First-principles data

Al2Ga3N3As2 (space group C2, #5), biaxially strained by -3% in the (001) plane by SevenNet-0 (machine-learned potential) → energy relative to the unstrained cell 9.394 meV/atom, mean in-plane stress, positive in tension -3.297 GPa
Mg2HgZnS4 (space group I-42m, #121), strained +2.25% in shear between [100] and [001] by PET-OMat-S+D3(BJ) (machine-learned potential) → energy relative to the unstrained cell 0.986 meV/atom, shear stress 0.634 GPa
Ru3PtAl4 (space group R-3m, #166), biaxially strained by +0.75% in the (0001) plane by DFT (PBEsol) → energy relative to the unstrained cell 1.906 meV/atom, mean in-plane stress, positive in tension 3.181 GPa
Cd2Al2Se3Te2 (space group P-3m1), -1.5% biaxial strain in the (0001) plane by r2SCAN+D3(BJ) → energy relative to the unstrained cell 4.289 meV/atom, mean in-plane stress, positive in tension -1.619 GPa
InAl3PAs3 (space group Pmm2, #25), [001] axis strained by -2.4%, remaining dimensions unchanged by GFN1-xTB (tight binding) → energy relative to the unstrained cell 3.042 meV/atom, uniaxial stress, positive in tension -1.719 GPa
Nb2MoRu4Ag (space group P4/mmm, #123), biaxially strained by -3% in the (001) plane by rMS-RPBEl (remark: doubtful) → energy relative to the unstrained cell 5.794 meV/atom
Cd6S2Se3Te (space group Cm, #8), +1.6% biaxial strain in (001), no Poisson relaxation by DFT-LDA → energy relative to the unstrained cell 5.148 meV/atom, mean in-plane stress, positive in tension 1.823 GPa
Co5Pd4Ni (space group P3m1, #156), +2% [1-100] uniaxial strain by PET-OMat-S (machine-learned potential) → energy relative to the unstrained cell 3.081 meV/atom, uniaxial stress, positive in tension 3.826 GPa
Li4CdN2 (space group C2/m, #12), biaxially strained by -1.2% in the (0001) plane by MACE-MPA-0 (machine-learned potential) → energy relative to the unstrained cell 1.411 meV/atom, mean in-plane stress, positive in tension -1.725 GPa
W2Co2NiRh (space group C2, #5), biaxially strained by +1.6% in the (001) plane by PET-OMAD-S (machine-learned potential) → energy relative to the unstrained cell 9.880 meV/atom, mean in-plane stress, positive in tension 7.668 GPa
R-Nb2O5 (space group C2/m, #12), +2.4% [001] uniaxial strain by DFT (PBEsol) → energy relative to the unstrained cell 4.398 meV/atom, uniaxial stress, positive in tension 4.043 GPa
La3TaS7 (space group Cmcm, #63), biaxially strained by +2% in the (001) plane by DFT (PBEsol) → energy relative to the unstrained cell 7.577 meV/atom, mean in-plane stress, positive in tension 2.763 GPa
Cd6S2SeTe3 (space group P3m1, #156), biaxially strained by -1.6% in the (10-10) plane by SOGGA11 → energy relative to the unstrained cell 4.169 meV/atom, mean in-plane stress, positive in tension -0.979 GPa
Ca8Co (space group Fm-3m, #225), -0.75% [110] uniaxial strain by HSE12s → energy relative to the unstrained cell 0.223 meV/atom, uniaxial stress, positive in tension -0.245 GPa
TaNbMo12 (space group R-3), +0.75% biaxial strain in the (0001) plane by SevenNet-l3i5 (machine-learned potential) → energy relative to the unstrained cell 1.124 meV/atom, mean in-plane stress, positive in tension 1.446 GPa
Y3RhAgPdGa3 (space group P-6, #174), [11-20] axis strained by +1.5%, remaining dimensions unchanged by CHGNet 0.3.0 (machine-learned potential) → energy relative to the unstrained cell 1.021 meV/atom, uniaxial stress, positive in tension 1.043 GPa